{"compound": "Y₃HfAl₈", "space_group": "P3m1, trigonal", "method": "r²SCAN", "interband ε2 (3 eV)": 20, "interband ε2 (5 eV)": 8.6}
{"compound": "ScTeSe₄", "space_group": "C2/m, monoclinic", "method": "r2SCAN+rVV10", "interband ε2 (0.5 eV)": 18, "interband ε2 (0.75 eV)": 9.7, "interband ε2 (1 eV)": 5.8, "interband ε2 (1.25 eV)": 4.2, "interband ε2 (1.5 eV)": 3.5, "interband ε2 (2 eV)": 5.8}
{"compound": "Co₃Ru", "space_group": "P6₃/mmc, hexagonal", "method": "r²SCAN", "interband ε2 (0.5 eV)": 101, "interband ε2 (0.75 eV)": 55, "interband ε2 (1 eV)": 44, "interband ε2 (1.25 eV)": 42, "interband ε2 (1.5 eV)": 45, "interband ε2 (2 eV)": 33}
{"compound": "Rh₂NbSi", "space_group": "P4/mmm, tetragonal", "method": "r²SCAN", "interband ε2 (0.5 eV)": 19, "interband ε2 (0.75 eV)": 20, "interband ε2 (1 eV)": 22, "interband ε2 (1.25 eV)": 26, "interband ε2 (1.5 eV)": 30, "interband ε2 (2 eV)": 22}
{"compound": "ZrTaPd₄", "space_group": "Cmmm, orthorhombic", "method": "r²SCAN", "interband ε2 (0.5 eV)": 32, "interband ε2 (0.75 eV)": 25, "interband ε2 (1 eV)": 18, "interband ε2 (1.25 eV)": 12, "interband ε2 (1.5 eV)": 9.3, "interband ε2 (2 eV)": 11}
{"compound": "InSb₂Te", "space_group": "P4/mmm, tetragonal", "method": "r2SCAN+rVV10", "interband ε2 (3 eV)": 9.2, "interband ε2 (5 eV)": 3.6}
{"compound": "TiPd₁₂Sn₃", "space_group": "P4/mmm, tetragonal", "method": "r²SCAN", "interband ε2 (0.5 eV)": 49, "interband ε2 (0.75 eV)": 45, "interband ε2 (1 eV)": 45, "interband ε2 (1.25 eV)": 53, "interband ε2 (1.5 eV)": 46, "interband ε2 (2 eV)": 37}
{"compound": "MnFeSi", "space_group": "P3m1, trigonal", "method": "r²SCAN", "interband ε2 (0.5 eV)": 27, "interband ε2 (0.75 eV)": 25, "interband ε2 (1 eV)": 29, "interband ε2 (1.25 eV)": 28, "interband ε2 (1.5 eV)": 27, "interband ε2 (2 eV)": 22}
{"compound": "Hf₂V₃Pt", "space_group": "R3̄m, rhombohedral", "method": "r²SCAN", "interband ε2 (3 eV)": 15, "interband ε2 (5 eV)": 8.6}
{"compound": "Mg₂Ni₃Ge", "space_group": "P6₃/mmc, hexagonal", "method": "r²SCAN", "interband ε2 (0.5 eV)": 123, "interband ε2 (0.75 eV)": 72, "interband ε2 (1 eV)": 50, "interband ε2 (1.25 eV)": 32, "interband ε2 (1.5 eV)": 21, "interband ε2 (2 eV)": 13}
{"compound": "Sr₃Zn₄Ge₄", "space_group": "Immm, orthorhombic", "method": "r²SCAN", "interband ε2 (0.5 eV)": 13, "interband ε2 (0.75 eV)": 12, "interband ε2 (1 eV)": 12, "interband ε2 (1.25 eV)": 12, "interband ε2 (1.5 eV)": 11, "interband ε2 (2 eV)": 16}
{"compound": "ScZrPd2", "space_group": "Cmcm", "method": "r²SCAN", "interband ε2 (3 eV)": 8.9, "interband ε2 (5 eV)": 13}
{"compound": "Y₆Ir₅Pd", "space_group": "Immm, orthorhombic", "method": "r²SCAN", "interband ε2 (0.5 eV)": 105, "interband ε2 (0.75 eV)": 60, "interband ε2 (1 eV)": 39, "interband ε2 (1.25 eV)": 25, "interband ε2 (1.5 eV)": 18, "interband ε2 (2 eV)": 9.8}
{"compound": "DyMo₆Se₈", "space_group": "R3̄, rhombohedral", "method": "r²SCAN", "interband ε2 (0.5 eV)": 8.4, "interband ε2 (0.75 eV)": 4.0, "interband ε2 (1 eV)": 2.4, "interband ε2 (1.25 eV)": 3.0, "interband ε2 (1.5 eV)": 5.2, "interband ε2 (2 eV)": 12}
{"compound": "Zn₂InSb₂", "space_group": "I4/mmm, tetragonal", "method": "r2SCAN+rVV10", "interband ε2 (3 eV)": 29, "interband ε2 (5 eV)": 5.5}
{"compound": "HfV₅Mo₆", "space_group": "Immm, orthorhombic", "method": "r²SCAN", "interband ε2 (3 eV)": 24, "interband ε2 (5 eV)": 14}
{"compound": "La₆Sb₃AsS₂", "space_group": "C2/m, monoclinic", "method": "r2SCAN+rVV10", "interband ε2 (3 eV)": 8.5, "interband ε2 (5 eV)": 7.4}
{"compound": "MgIn₈Sn₂", "space_group": "P4/mmm, tetragonal", "method": "r²SCAN", "interband ε2 (3 eV)": 5.3, "interband ε2 (5 eV)": 1.1}
{"compound": "CaCuGe3", "space_group": "I4mm", "method": "r²SCAN", "interband ε2 (0.5 eV)": 37, "interband ε2 (0.75 eV)": 39, "interband ε2 (1 eV)": 31, "interband ε2 (1.25 eV)": 27, "interband ε2 (1.5 eV)": 22, "interband ε2 (2 eV)": 20}
{"compound": "Ba₂Ni₂Ir", "space_group": "R3̄m, rhombohedral", "method": "r2SCAN+rVV10", "interband ε2 (0.5 eV)": 23, "interband ε2 (0.75 eV)": 29, "interband ε2 (1 eV)": 18, "interband ε2 (1.25 eV)": 22, "interband ε2 (1.5 eV)": 19, "interband ε2 (2 eV)": 11}
{"compound": "La₂Ni₄AlP₃", "space_group": "P4̄m2, tetragonal", "method": "r²SCAN", "interband ε2 (3 eV)": 11, "interband ε2 (5 eV)": 9.5}
{"compound": "Nb₅Mn₃", "space_group": "P4/mmm, tetragonal", "method": "r²SCAN", "interband ε2 (0.5 eV)": 62, "interband ε2 (0.75 eV)": 32, "interband ε2 (1 eV)": 29, "interband ε2 (1.25 eV)": 37, "interband ε2 (1.5 eV)": 43, "interband ε2 (2 eV)": 42}
{"compound": "Mg₁₄SnSb", "space_group": "P6̄m2, hexagonal", "method": "r²SCAN", "interband ε2 (3 eV)": 5.8, "interband ε2 (5 eV)": 1.1}
{"compound": "NaAu₂Ga₄", "space_group": "Pnma, orthorhombic", "method": "r²SCAN", "interband ε2 (0.5 eV)": 106, "interband ε2 (0.75 eV)": 81, "interband ε2 (1 eV)": 54, "interband ε2 (1.25 eV)": 46, "interband ε2 (1.5 eV)": 31, "interband ε2 (2 eV)": 21}
{"compound": "V6MoIr", "space_group": "Amm2", "method": "r²SCAN", "interband ε2 (0.5 eV)": 92, "interband ε2 (0.75 eV)": 73, "interband ε2 (1 eV)": 54, "interband ε2 (1.25 eV)": 44, "interband ε2 (1.5 eV)": 37, "interband ε2 (2 eV)": 28}
{"compound": "Pt₃Cu₃Zn₂", "space_group": "Pmmm, orthorhombic", "method": "r²SCAN", "interband ε2 (3 eV)": 11, "interband ε2 (5 eV)": 6.2}
{"compound": "MgRhSn₂", "space_group": "Cmcm, orthorhombic", "method": "r²SCAN", "interband ε2 (0.5 eV)": 36, "interband ε2 (0.75 eV)": 24, "interband ε2 (1 eV)": 18, "interband ε2 (1.25 eV)": 23, "interband ε2 (1.5 eV)": 27, "interband ε2 (2 eV)": 23}
{"compound": "CaCuAl", "space_group": "Pnma, orthorhombic", "method": "r²SCAN", "interband ε2 (0.5 eV)": 33, "interband ε2 (0.75 eV)": 42, "interband ε2 (1 eV)": 44, "interband ε2 (1.25 eV)": 39, "interband ε2 (1.5 eV)": 35, "interband ε2 (2 eV)": 20}
{"compound": "Y₄PtTeS₂", "space_group": "P2/m, monoclinic", "method": "r²SCAN", "interband ε2 (0.5 eV)": 39, "interband ε2 (0.75 eV)": 27, "interband ε2 (1 eV)": 19, "interband ε2 (1.25 eV)": 13, "interband ε2 (1.5 eV)": 7.5, "interband ε2 (2 eV)": 5.7}
{"compound": "Hf₂NiGe₂", "space_group": "C2/m, monoclinic", "method": "r²SCAN", "interband ε2 (0.5 eV)": 59, "interband ε2 (0.75 eV)": 35, "interband ε2 (1 eV)": 29, "interband ε2 (1.25 eV)": 22, "interband ε2 (1.5 eV)": 21, "interband ε2 (2 eV)": 21}
{"compound": "Sc₅Ni₂Ga₅", "space_group": "C2/m, monoclinic", "method": "r²SCAN", "interband ε2 (3 eV)": 14, "interband ε2 (5 eV)": 10}
{"compound": "SrRh6SiAs3", "space_group": "P-6m2", "method": "r²SCAN", "interband ε2 (0.5 eV)": 45, "interband ε2 (0.75 eV)": 33, "interband ε2 (1 eV)": 21, "interband ε2 (1.25 eV)": 21, "interband ε2 (1.5 eV)": 25, "interband ε2 (2 eV)": 21}